Within r2SCAN, H diffusion along the Cu(111)/Ti(0001) coincidence interface (matched at 4:3 surface cells, rotated by 30°, Ti strained by -0.6% and -0.6%) (remark: this method missed its lab check; an idealized interface; the defect probably lies lower away from the interface) is found to have an interstitial H Em ∥ [-101] of 0.38 eV and an interstitial H Em ∥ [1-21] of 0.38 eV.
H diffusion in bulk bcc Nb was studied in r2SCAN (remark: this method missed its lab check), where its diffusion barrier of interstitial H equals 0.15 eV.
H diffusion along the Σ7 (0001) twist grain boundary in hcp Ru was studied in RPBE (remark: the same calculation in r2SCAN missed its lab check), where its interstitial H Em ∥ [3-1-20] equals 0.56 eV and its interstitial H Em ∥ [-15-40] equals 0.56 eV.